DFT results

* B6N3AsP2 in #157: GFN1-xTB (tight binding) hole mass (harmonic mean over directions) 0.343 m_e, shear modulus (Hill average) 157.3 GPa, Young's modulus (Hill average) 377.9 GPa, highest zone-centre vibration of the computed cell 956.4 cm⁻¹, energy of mixing from B2NP and B2NAs in the P3m1 structure 15.74 meV/atom, Poisson's ratio (Hill average) 0.201
* IrCo2Ni in #47, (110)-oriented surface, 4.2 Å film: PW91 (remark: not the ground state) work function 4.8 eV
* Ni2InBi in #31, (100)-oriented surface, 6.1 Å film: SevenNet-l3i5 (machine-learned potential) surface energy 0.9 J/m2
* CdMnCl4 in #12, sheet, 1 layer: rev-vdW-DF2 (remark: doubtful) hole mass (harmonic mean over directions) 1.452 m_e
* WMoS2Te2 in #187, aluminum dopant on a molybdenum site, 1 in 4: PBE+D3(BJ) substitution energy 1.9 eV
* β-CoAl, (110)-oriented surface, 6.0 Å film: LDA work function 5.1 eV
* β-Ge3N4 in #176: LDA lattice constant a 7.997 Å, lattice constant c 3.062 Å, density 5.364 g/cm³, mean distance to the nearest neighbour 1.824 Å, shortest distance between two atoms 1.822 Å; vs experiment: a = 8.028, c = 3.077 Å (β); Ge3N4 (phase not stated): density 5.25 g/cm³ (300 K)
* rhombohedral Sb, (0001)-oriented surface, 3.7 Å film: LDA ionization energy 5.3 eV